Computed values

cerium-doped Zn$_2$SnO$_4$ (P$_{4122}$) (Ce on 3.12% of Zn sites, 7.7 × 10²⁰ Ce atoms per cm³), periodic neutral impurity centers, 4 O in the first coordination shell, pristine r2SCAN lattice vectors, non-SOC calculation by LAK on r2SCAN geometries (remark: not checked against measurements; the relaxation didn't fully converge) => mean energy of the second-lowest majority-spin Ce f level in the conduction band (above the valence band edge) 4.32 eV, bottom of the second-lowest majority-spin Ce f level in the conduction band (above the valence band edge) 4.20 eV, top of the second-lowest majority-spin Ce f level in the conduction band (above the valence band edge) 4.42 eV, filling of the second-lowest majority-spin Ce f level in the conduction band 0.0 %, share on Ce of the second-lowest majority-spin Ce f level in the conduction band 92 %